First-principles data

Crystal	System	Method	Remark	Result
model SiOCH: methylated a-SiO<sub>2</sub>, 2.8 Si-CH<sub>3</sub> nm⁻², 1.4 OH nm⁻²	reaction Mo(PhEt)2 → Mo(PhEt)* + PhEt (Mo(PhEt)2 = bis(ethylbenzene)molybdenum), 1.45 nm² supercell	ωB97M-V//r2SCAN+rVV10	r2SCAN+rVV10 missed its lab check on barriers; a higher saddle may lie on the way; a lower path may exist; an approximate top, which may be no true saddle; one patch of a glass that a learned potential made; the saddle covers only part of the step; the saddle may be that of another motion; the slab may have a lower form	activation barrier from the adsorbed state 2.38 eV; ΔE‡ relative to the separated reactants 1.39 eV
adsorbate-free Si(001)-(2×1) strained biaxially by +3.0% in the surface plane	reaction SiH4(g) → SiH3* + H* (dissociative adsorption) at the two atoms of one dimer (bare Si and bare Si), 2.51 nm² surface cell	rev-vdW-DF2//r2SCAN+rVV10	r2SCAN+rVV10 missed its lab check on barriers	activation energy from the adsorbed state 0.23 eV; ΔE<sub>TS</sub> with reactants at infinite separation as reference -0.13 eV; energy barrier of the reverse step 1.98 eV